Calculated properties

crystal, space group, system, theory, remark, ΔE_sub [eV]
BeAl2SiN4, I-42m, "Zn substituting for Al, 1 in 16", DFT (PBEsol), -, 4.4
Co3MoRu3W, #187, "Ni-for-Ru substitution, 1 in 9", SevenNet-l3i5 (machine-learned potential), -, 0.1
C5V2Zr3, #166, "Hf-for-Zr substitution (site 2 of 2), 1 in 12", rMS-RPBEl, doubtful: it includes the strain energy of another functional's geometry, -0.3
C2Hf4N3Nb, #8, "H-for-C substitution (site 1 of 2), 1 in 6", DFT (PBEsol), -, 1.2
CoLi2S4Sn, #7, "Na-for-Li substitution (site 2 of 2), 1 in 8", DFT (r2SCAN), -, 0.4
Cr2Ti, #227, "Mn-for-Ti substitution, 1 in 8", DFT (PBEsol), -, 1.3
Br3CsK2, #164, "Se-for-Br substitution (next to 6 K), 1 in 12", hybrid DFT (HSE06), -, 2.8
LaAg2Al3, P6/mmm, "Hf substituting for La, 1 in 9", DFT (r2SCAN), doubtful, 2.4
MgZr2In, P4/mmm, "Pb substituting for Mg, 1 in 8", PET-OMat-S (machine-learned potential), -, -0.1
Si2V, #153, "Zn-for-Si substitution, 1 in 18", AM05, doubtful: it includes the strain energy of another functional's geometry, 1.3
Al5Ti2Zr, #139, "Si-for-Al substitution (next to 8 Al and 4 Zr), 1 in 25", DFT (r2SCAN), -, 0.2
Ag2Cu, #156, "Pd-for-Ag substitution (site 6 of 6), 1 in 24", hybrid DFT (HSE06), -, -0.6
Rh7Y, #225, "Cu-for-Rh substitution (next to 12 Rh), 1 in 28", optB88-vdW, doubtful: it includes the strain energy of another functional's geometry, 0.7
ScNi9Ge2, P4/mmm, "Si substituting for Ge, 1 in 8", DFT (r2SCAN), -, -0.7
RhTeBr, -, "O substituting for Br in a sheet, 1 in 12", MACE-MPA-0 (machine-learned potential), -, 0.6
AlCV2 MAX phase, #194, "Cu-for-vanadium substitution, 1 in 16", rVV10, doubtful: it includes the strain energy of another functional's geometry, 2.5
Ga3In4Sb7, #8, "Zn-for-In substitution (site 1 of 4), 1 in 12", DFT (r2SCAN), -, 0.4
MgSeTe5Zn5, #156, "Au-for-Mg substitution, 1 in 4", hybrid DFT (HSE06), -, 3.5
BaLaTe2, R3m, "Ca substituting for Ba, 1 in 7", DFT (r2SCAN), doubtful: it includes the strain energy of another functional's geometry, 0.8
MgCd4S2Se3, Cm, "N substituting for S (next to 4 Cd), 1 in 6", hybrid DFT (HSE06), -, 4.8
chalcopyrite As2CdSi, -, "Se-for-Cd substitution, 1 in 10", DFT (PBEsol), -, 1.6
ordered Mg0.5Hg0.5Te, #31, "Cd-for-Hg substitution, 1 in 8", TM, doubtful: it includes the strain energy of another functional's geometry, -0.5
Mg2N4SiTi, #31, "O-for-N substitution (site 1 of 3), 1 in 16", AM05, doubtful: it includes the strain energy of another functional's geometry, -1.3
AlNbO4, I41md, "Cd substituting for Al, 1 in 6", DFT (r2SCAN), doubtful, 7.2